DFT results

1. (11-20)-oriented RhPt surface [R-3m], slab thickness = 5.5 Å: DFT-PBEsol work function 5.19 eV
2. (110)-oriented B2 HfCo surface, slab thickness = 11.2 Å: PW91 (remark: doubtful) work function 3.66 eV
3. CoNiGeSi [Pmc21], (010) surface, 17.7 Å film: AM05 work function 3.97 eV
4. (110)-oriented NbP surface [I41md], slab thickness = 3.5 Å: PW91 work function 4.33 eV
5. BaNbMnAs2 [I-4m2], (100) surface, 8.0 Å film: DFT-PBEsol work function 3.73 eV
6. (010)-oriented TiPtNiAl3 surface [Amm2], slab thickness = 7.8 Å: WC work function 4.22 eV
7. (100)-oriented CoAsP surface [P21], slab thickness = 5.2 Å: DFT-PBEsol work function 4.78 eV
8. (010)-oriented ordered NiGe0.5Si0.5 surface [Pmc21], slab thickness = 17.2 Å: RPBE work function 3.89 eV
9. (11-20)-oriented Sn2GePb surface [P3m1], slab thickness = 6.9 Å: DFT (LDA) work function 4.57 eV
10. (010)-oriented ordered W0.5Mo0.5Si2 surface [Cmmm], slab thickness = 3.9 Å: DFT-PBE work function 4.49 eV
11. (11-20)-oriented AuCuSn2 surface [P-3m1], slab thickness = 6.3 Å: DFT-PBEsol work function 4.43 eV
12. (100)-oriented LaGeSi surface [I-4m2], slab thickness = 8.6 Å: DFT (r2SCAN) work function 3.14 eV
13. MoMn [Cmmm], (010) surface, 10.6 Å film: DFT-PBE (remark: doubtful) work function 4.19 eV
14. (11-20)-oriented MoSiC2 surface [P63mc], slab thickness = 4.7 Å: DFT-PBE work function 4.60 eV
15. PtCuSn2, (10-10) film, about 11 Å thick, with Pb for the outermost Sn: DFT (LDA) work function 4.23 eV
16. (11-20)-oriented ZrMoN2 surface [P-6m2], slab thickness = 7.3 Å: DFT-PBE work function 3.80 eV
17. ordered TaS0.5Se1.5 [R3m], ultrathin sheet, 1 layer thick: DFT (LDA) work function 5.77 eV
18. TiMoGe2Si2 [F222], (110) surface, 8.4 Å film: DFT (LDA) work function 4.50 eV
19. GeSi4C [Cm], (010) surface, 5.4 Å film: DFT (LDA) work function 5.10 eV
20. white tin (Sn), (110)-oriented surface, slab thickness = 6.2 Å: DFT-PBEsol work function 4.17 eV [experiment: Sn (I41/amd): work function = 4.38 eV (average of many determinations)]
21. NbWS4 [Cm], ultrathin sheet, 2 ML: PBE+D3(BJ) work function 5.92 eV
22. (101)-oriented CuO surface [P42/mmc], slab thickness = 5.1 Å: DFT-PBE work function 5.62 eV [experiment: CuO (C2/c): work function = 5.34 eV (photoemission)]
23. (010)-oriented ordered TaAs0.5P0.5 surface [Imm2], slab thickness = 5.1 Å: DFT-PBE work function 4.51 eV
24. (101)-oriented L10 NiFe surface [P4/mmm], slab thickness = 4.1 Å: DFT-PBEsol work function 4.75 eV
25. (010)-oriented ZrTa2C3 surface [Pmmn], slab thickness = 9.1 Å: DFT (r2SCAN) work function 3.38 eV
26. (100)-oriented Ti2Mo2CN surface [I-4m2], slab thickness = 8.4 Å: r2SCAN+rVV10 work function 3.99 eV
27. Mn2NiAu [P4/mmm], (110) surface, 8.3 Å film: DFT-PBEsol work function 4.57 eV
28. (11-20)-oriented TiAl surface [P-6m2], slab thickness = 4.3 Å: DFT-PBEsol work function 3.83 eV
29. (100)-oriented Ru3Pt surface [Imm2], slab thickness = 6.8 Å: DFT-PBEsol work function 4.91 eV
30. TiSe, (001) thin film, approximately 9 Å thick: DFT (LDA) work function 4.27 eV
31. (11-20)-oriented ordered Ge0.5Si0.5C surface [R3m], slab thickness = 4.8 Å: DFT-PBE work function 4.94 eV
32. Bh CoPt [P-6m2], (11-20) surface, 8.0 Å film: DFT-PBEsol work function 5.10 eV